crystal & space group & system & method & remark & result \\
\hline
BaAl$_4$O$_7$ & P6$_3$/m, #176 & - & HSE06 & - & mass density 4.289 g/cc; mean NN distance 1.874 Å; unit cell dimension a 4.892 Å; unit-cell edge length c 13.35 Å; average nearest-neighbor distance around Al (CN = 4) 1.839 Å \\
HfZr$_3$N$_2$ & Cmmm, #65 & $\mathrm{H_{i}}^{0}$ center, 24-atom supercell & BEEF-vdW & - & DOS within ~0.4 eV of E$_F$ 0.440 states/eV per atom \\
SrPd$_2$GaSi & P4/nmm, #129 & $\mathrm{In_{Si}}$ center, 1 of 8 replaced & r2SCAN & - & unit cell dimension a 4.395 Å; unit-cell edge length c 10.10 Å; ⟨d$_{NN}$⟩ (dopant site, 5-fold coordination) 2.769 Å; per-atom volume change ΔV/V$_0$ 1.956 % \\
MgMoN2 & P63/mmc & (11-20) surface, 7.2 Å film & MACE-MPA-0 (machine-learned potential) & - & surface energy γ 2.12 J/m^2 \\
Li3Al2GaS6 & Cm & - & LDA & doubtful & conduction-band effective mass 0.40 m₀ \\
Hf$_5$TiNbN$_7$ & R3m, #160 & - & r2SCAN & - & formation energy from the elements -1.78 eV atom⁻¹ \\
Ga$_3$Se$_2$S & P3m1, #156 & $\mathrm{P_{Se}}$ center (site 4 of 4), 1 of 12 replaced & r2SCAN+D3(BJ) & - & calculated largest E$_g$ near the Fermi energy 0.876 eV; calculated occupied-unoccupied gap 0.000 eV \\
KBaSb & P6$_3$/mmc, #194 & - & r2SCAN & - & harmonic average of the effective mass of holes over crystal directions 0.208 m₀ \\